Computed values

monoclinic ZrPdGe (space group No. 11), neutral vacancy on the zirconium sublattice (VZr) (next to 5 Ge, 6 Pd and 4 Zr), 36-atom supercell, referenced to the pure elements by MACE-MPA-0 (machine-learned potential) → defect formation energy 2.9 eV
Mg2Ga (space group R32), neutral Mg vacancy (next to 4 Ga and 8 Mg), 24-atom cell, Ga-rich by PET-OMAD-S (machine-learned potential) → defect formation energy 0.6 eV
rhombohedral K₃YCl₆ (space group No. 148), neutral chlorine self-interstitial (Clᵢ), 30-atom supercell, referenced to the pure elements by PET-OMat-S (machine-learned potential) (remark: doubtful: the cell, or its vacuum, may be too small for this result) → defect formation energy 0.1 eV
La6P5S (space group C2/m), neutral P vacancy (site 2 of 3), 36-atom cell, from the pure elements by r2SCAN+SOC (remark: doubtful: it includes the strain energy of another functional's geometry) → defect formation energy 4.0 eV
orthorhombic CdHg₄Zn₃Te₈ (space group No. 35), neutral mercury self-interstitial (Hgᵢ), 32-atom supercell, referenced to the pure elements by HSE06 (remark: doubtful: it includes the strain energy of another functional's geometry) → defect formation energy 1.9 eV
tetragonal MgIr₄NiGa₂ (space group No. 123), neutral vacancy on the gallium sublattice (VGa) (site 2 of 2), 32-atom supercell, referenced to the pure elements by r²SCAN → defect formation energy 3.9 eV
hexagonal Sc₃PtGa₂Al₃ (space group No. 189), neutral scandium antisite on the gallium site (ScGa), 27-atom supercell, referenced to the pure elements by r²SCAN → defect formation energy 3.9 eV
tetragonal Ti₅Ru₄Ga (space group No. 123), neutral ruthenium antisite on the gallium site (RuGa), 40-atom supercell, referenced to the pure elements by PBEsol → defect formation energy -0.6 eV
Cd2SnO4 (space group Pbam), neutral Al interstitial, 28-atom cell, from the pure elements by LDA (remark: doubtful: it includes the strain energy of another functional's geometry) → defect formation energy 0.1 eV
La5Ag2Zn (space group I4/mcm), neutral La-on-Ag antisite, 32-atom cell, from the pure elements by MS1 (remark: doubtful: it includes the strain energy of another functional's geometry) → defect formation energy 0.8 eV
monoclinic Ca₄AuAgN₂ (space group No. 6), neutral vacancy on the calcium sublattice (VCa) (site 1 of 4), 32-atom supercell, referenced to the pure elements by HSE06 (remark: doubtful: it includes the strain energy of another functional's geometry) → defect formation energy 4.3 eV
monoclinic Ag₄Al₅ (space group No. 12), neutral vacancy on the silver sublattice (VAg) (next to 4 Ag and 8 Al), 27-site supercell, μ_Ag at the Ag-rich limit by LDA (remark: doubtful: it includes the strain energy of another functional's geometry) → defect formation energy 1.0 eV